## monoclinic HfO2 (P21/c), C–N defect pair (C_O–N_O), charge +2, spin 1/2, on the O site with 3 Hf at a mean 2.08 Å and the O site with 3 Hf at a mean 2.08 Å, about C1 symmetry, nucleus: Hf with 5 O at 2.05 to 2.15 Å, 1 N at 2.25 Å and 1 C at 2.27 Å, 2.27 Å from the atom with the most spin
HSE06 results
remark: hardly checked against measurements for such a metal; the orbital term is left out, and may be large; the isotropic part lacks core polarization
principal ¹⁷⁷Hf hyperfine value (smallest in size): 13.2 MHz
principal ¹⁷⁷Hf hyperfine value (middle in size): -28.7 MHz
principal ¹⁷⁷Hf hyperfine value (largest in size): -37.5 MHz

## monoclinic HfZrO4 (Pc), H–H defect pair (H_i–H_i), polar orthorhombic phase, Hf and Zr in alternate (001) planes, charge -1, spin 1/2, about C1 symmetry, nucleus: Hf with 7 O at 2.06 to 2.24 Å, 6.36 Å from the atom with the most spin, mean of 2 alike
HSE06 results
remark: hardly checked against measurements for such a metal; this charge is never the stable one; the isotropic part lacks core polarization
principal ¹⁷⁷Hf hyperfine value (smallest in size): 16.3 MHz
principal ¹⁷⁷Hf hyperfine value (middle in size): 17.2 MHz
principal ¹⁷⁷Hf hyperfine value (largest in size): 18.2 MHz

## HfSiO4 (I41/amd), Ge on Hf's site, charge -1, spin 1/2, about C2v symmetry, nucleus: Hf with 8 O at 2.10 to 2.26 Å, 6.59 Å from the atom with the most spin, mean of 4 alike
HSE06 results
remark: this charge is never the stable one; the isotropic part lacks core polarization
principal ¹⁷⁷Hf hyperfine value (smallest in size): 2.81 MHz
principal ¹⁷⁷Hf hyperfine value (middle in size): 2.85 MHz
principal ¹⁷⁷Hf hyperfine value (largest in size): 3.42 MHz